Compound, Symmetry, System, Functional, Remark, Result
orthorhombic-phase Hf0.5Zr0.5O2 with TiN(111) top and bottom electrodes and 5.6 O atoms added per nm², -, added Y atom (bonded to 7 O at 2.16 to 2.69 Å; 2.9 Å into the orthorhombic Hf0.5Zr0.5O2 from the electrode's outer plane that the polarization points towards) at Y on Hf's site (2.9 Å into the orthorhombic Hf0.5Zr0.5O2 from the electrode's outer plane that the polarization points towards) in a stack, r2SCAN, one small model of the interface; the oxide has a head-to-head domain wall, ground-state net Bader charge on the yttrium atom 2.16 e; occupancy gain of the atom carrying the core hole (states within about ±1 eV of EF) 0.42
amorphous Pd80Si20 with one added Y atom, -, "relaxation started from the biggest holes in the network, averaged over sites", r2SCAN, a learned potential made the glass, Bader charge of Y at the saddle point of the lowest-barrier hop 1.76 e; Bader volume of Y at the saddle point of the lowest-barrier hop 13.7 Å³; Y magmom at the transition state of the easiest hop 0 Bohr magnetons; distance from Y to its nearest atom at the easiest hop's saddle 2.73 angstrom
hafnium nitride, Fm-3m, "Y diffusing by the vacancy mechanism, Hf-site substitutional–vacancy pair, vacancy also on the Hf site", r2SCAN, -, Bader atomic charge of yttrium in the transition-state configuration 1.78 e; transition-state yttrium magnetic moment 0 Bohr magnetons; relaxation volume at the saddle point 9.8 Å³; shortest Y–N separation in the transition-state geometry 2.30 angstrom
Nb4N3, I4/mmm, "Y-on-Nb substitution, lowest-energy inequivalent site", r2SCAN, -, QTAIM atomic charge q(Y) 1.72 e; Y magnetic moment 0 Bohr magnetons; relaxation volume 6.4 Å³; closest Y-N contact 2.28 angstrom